Simulation summary

Within HSE06+D3(BJ), a neutral C monovacancy (V$_{\mathrm{C}}$) (site 4 of 5) in MgC$_5$P$_2$H$_{16}$O$_9$Cl$_2$ (#2) (70-atom cell, from the pure elements) (remark: doubtful: it includes the strain energy of another functional's geometry) is found to have a formation enthalpy of -0.5 eV.

A (100) slab of Sn7 Y3 (#65) (4.4 Å film) was studied in DFT (PBEsol), where its work function φ equals 3.8 eV.

HfMoAs (P-62m) was studied in DFT (PBEsol), where its min. optical phonon freq. at Γ (imag. as negative) equals 87.55 1/cm.

A neutral Ga vacancy (4-fold site) in YZn2Ga2 (P4/nmm) (30-atom cell) was studied in hybrid DFT (HSE06), where its electronic density of states near the Fermi level (within about 0.4 eV) equals 0.254 states/eV per atom.

A (010) slab of Ag1 Br4 H2 Rb1 (#23) (12.1 Å film) was studied in PET-OMat-S (machine-learned potential) (remark: doubtful: the cells may differ in a second way, such as a distortion that only some of them made, so their differences needn't come from the stated change), where its E$_{surf}$ equals 0.0 J/m².

Within HSEsol, Ca4 O6 Pd1 (#167) is found to have a theoretical max. energy gap near E$_F$ of 3.545 eV and a theoretical occupied-unoccupied gap of 3.545 eV.

A neutral Au monovacancy (V$_{\mathrm{Au}}$) in Al1 Au1 Nb1 (#107) (27-atom cell) was studied in DFT (r2SCAN), where its electronic density of states near the Fermi level (within about 0.4 eV) equals 0.462 states/eV per atom.

A (110) slab of Fe1 Ga1 Zr4 (#124) (9.1 Å film) was studied in HISS, where its work function φ equals 3.1 eV.

Within DFT (LDA), a sheet of B2S2O9 (C2) (1 layer) is found to have an EA of 1.5 eV.

A substitutional Ca impurity at the Cd site (Ca$_{\mathrm{Cd}}$) in chalcopyrite cadmium tin diphosphide (1 in 8) was studied in SOGGA (remark: doubtful: it includes the strain energy of another functional's geometry), where its energy of substitution equals -1.0 eV.

Within DFT (r2SCAN), a (010) slab of Br2 H2 O2 Pb1 Sr1 (#8) (6.0 Å film) is found to have an ionisation energy of 5.6 eV.

Br substituting for Te (site 1 of 2) in Pb5SSe2Te2 (Fmm2) (1 in 6) was studied in DFT (LDA), where its theoretical max. energy gap near E$_F$ equals 0.288 eV and its theoretical occupied-unoccupied gap equals 0.000 eV.

Neutral Ca on the Au site (Ca$_{\mathrm{Au}}$) (3-fold site) in Au3 Ca2 Sn2 (#12) (42-atom cell) was studied in HSE12s, where its electronic density of states near the Fermi level (within about 0.4 eV) equals 0.278 states/eV per atom.

Within DFT (r2SCAN), neutral Be on the Zn site (Be$_{\mathrm{Zn}}$) in Be1 Se2 Zn1 (#115) (32-atom cell) is found to have a mean outward relaxation of the nearest neighbours around the defect of -0.154 Å and a largest displacement of a host atom of 0.154 Å.

Within HISS, a (001) slab of Mn1 O5 Se2 (#15) (5.1 Å film) is found to have a largest local magnetic moment (spin contribution) of 4.437 Bohr magnetons.

Si1 Ti3 (#223) was studied in r²SCAN+SOC, where its electronic density of states near the Fermi level (within about 0.4 eV) equals 1.348 states/eV per atom.

The (100) surface of MgNi2Si2 (I4/mmm) (5.7 Å film) was studied in HSE12s, where its electronic density of states near the Fermi level (within about 0.2 eV) equals 0.377 states/eV per atom.

Neutral Pd on the Te site (Pd$_{\mathrm{Te}}$) (next to 1 Pd, 2 Pt and 1 Se) in Pd1 Pt1 Se2 Te2 (#7) (24-atom cell, from the pure elements) was studied in DFT (PBEsol) (remark: doubtful), where its formation enthalpy equals 0.9 eV.

A substitutional C impurity at the N site (C$_{\mathrm{N}}$) (site 3 of 7) in In3 N7 Sc4 (#44) (1 in 14) was studied in DFT (PBEsol), where its energy of substitution equals 3.7 eV.

A (111) slab of H6 Na2 Pd1 (#225) (12.5 Å film) was studied in hybrid DFT (HSE06), where its EA equals 2.2 eV.

Within PBEsol+DMFT, a neutral Ag monovacancy (V$_{\mathrm{Ag}}$) in Ag1 Ni4 Zr1 (#216) (24-atom cell) is found to have a long-time d-shell moment in the paramagnet (maximum over sites) of 0.123 Bohr magnetons and an instantaneous d-shell moment (maximum over sites) of 1.018 Bohr magnetons.

Within r²SCAN+rVV10, the (110) surface of RuIr2NiAl4 (P4mm) (6.3 Å film) is found to have a work function φ of 5.0 eV.

Within PET-OMAD-S (machine-learned potential), Au2 In3 (#194) (remark: without LO-TO splitting) is found to have a maximum zone-center phonon frequency (no LO-TO splitting) of 140 1/cm.

Within DFT (LDA), a neutral Se vacancy (site 1 of 2) in In2Ga2S3Se3 (C2) (30-atom cell, from the pure elements) (remark: doubtful: it includes the strain energy of another functional's geometry) is found to have a formation enthalpy of 2.1 eV.